{"formula": "w-AlN", "case": "Sb replacing N (Sb_{N}), charge +2, spin 1, about Cs symmetry, nucleus: N with 4 Al at 1.87 to 1.90 Å, 3.04 Å from the atom with the most spin", "xc": "r2SCAN on HSE06 geometries", "¹⁴N quadrupole coupling constant e²qQ/h [MHz]": 0.42, "spin density integrated over the atom's Voronoi cell [electrons]": 0.071}